DFT results

* Pca2_1 Hf0.5Zr0.5O2(001) ferroelectric capacitor with Ir(001) electrodes under short-circuit boundary conditions, tFE = 8 cation layers, ordered alloy, Ir (FCC) strained to match the FE, single domain, abrupt metal/FE interfaces, P = 0 for cubic fluorite: LDA on r2SCAN+rVV10 geometries (remark: the same calculation in HSE06 missed its lab check; the electrode is strained by up to 7.4%; an electrode reconstructed) φBn at the interface where P points from the electrode into the film 1.79 eV, Φn (P pointing toward the interface) 2.57 eV, Φp (P pointing away from the interface) 2.19 eV, hole injection barrier at the electrode to which the polarization points 1.42 eV
* a shorted capacitor of wurtzite Al0.86B0.14N (0001) between Ta(111) electrodes, 8 cation planes thick, ordered alloy with zigzag chains of the rarer cation, bcc Ta strained to fit the film, single domain: RPBE on r2SCAN+rVV10 geometries (remark: the same calculation in HSE06 missed its lab check; an electrode reconstructed; an interface reacted) φBn at the interface where P points from the electrode into the film 1.96 eV, Φn (P pointing toward the interface) 1.62 eV, Φp (P pointing away from the interface) 2.55 eV, hole injection barrier at the electrode to which the polarization points 2.88 eV